## Ga$_{2}$GeSe (space group I$\bar{4}$2d)
SevenNet-0 (machine-learned potential) results
volume: 24.6 Å³ per atom

## Al$_{6}$AsN$_{5}$ (space group P31m)
DFT-LDA results
remark: doubtful
hole mass (harmonic mean over directions): 1.605 m_e

## HfTaNbN$_{3}$ (space group P3m1), neutral v$_{Ta}$ (site 2 of 2), 48-atom cell
HSEsol results
density of states within about 0.4 eV of the Fermi level: 0.211 states/eV per atom

## WTi$_{2}$IrO$_{8}$ (space group Cmm2), F$_{O}$ (site 2 of 4), 3.12% F
r²SCAN results
density of states within about 0.4 eV of the Fermi level: 0.295 states/eV per atom

## Ta2WAl (space group P4/mmm)
r²SCAN results
formation energy: -0.15 eV per atom

## Nb$_{2}$CSi (space group P6$_{3}$/mmc)
GGA-PBEsol results
lowest optical phonon at the zone centre (negative if imaginary): 111.7 cm⁻¹

## HfPo (space group P6$_{3}$/mmc), (11$\bar{2}$0)-oriented surface, 5.6 Å film
HSE results
density of states within about 0.4 eV of the Fermi level: 0.497 states/eV per atom

## Pt$_{7}$Cu$_{4}$ (space group P$\bar{1}$), (010)-oriented surface, 9.2 Å film
GGA-PBEsol results
surface energy: 2.16 J/m²

## YPdGa$_{2}$ (space group Cmcm), neutral Y$_{Pd}$, 32-atom cell
WC results
density of states within about 0.4 eV of the Fermi level: 0.450 states/eV per atom

## rock-salt ZrN (space group Fm$\bar{3}$m), H$_{N}$, 1 in 16
r²SCAN results
lattice constant a: 4.587 Å
mean distance from the doped site to its 6 nearest neighbours: 2.281 Å
change in volume per atom: -0.075 %

## Co2FeSi (space group Fm-3m), Mg substituting for Si, 1 in 8
r²SCAN results
remark: doubtful: two programs disagree under PBEsol
density of states within about 0.4 eV of the Fermi level: 0.213 states/eV per atom

## Hf$_{2}$S$_{3}$Se (space group Pm), sheet, 2 layers
GAM results
hole mass (harmonic mean over directions): 0.247 m_e

## La2Pt3SnSi4 (space group C222), Pb substituting for Si (site 2 of 3), 1 in 12
r²SCAN results
lattice constant a: 6.198 Å
lattice constant b: 6.206 Å
lattice constant c: 10.23 Å
mean distance from the doped site to its 4 nearest neighbours: 2.677 Å
change in volume per atom: 2.696 %

## Ta$_{4}$Nb$_{5}$ (space group I4/mmm), (100)-oriented surface, 14.7 Å film
r²SCAN results
work function: 3.59 eV

## D022 NbAl$_{3}$, Cd$_{Al}$ (site 2 of 2), 1 in 27
r²SCAN results
density of states within about 0.4 eV of the Fermi level: 0.208 states/eV per atom

## ZrRuNiIn (space group F$\bar{4}$3m), Hf$_{Zr}$, 1 in 8
LDA (VWN) results
density of states within about 0.4 eV of the Fermi level: 0.669 states/eV per atom